DFT results

Task: estimate the DFT (r2SCAN) result for Cr at the Ta position (Cr$_{\mathrm{Ta}}$) in wolframite-type gallium tantalate (1 in 8).
Answer: calculated occupied-unoccupied gap 0.702 eV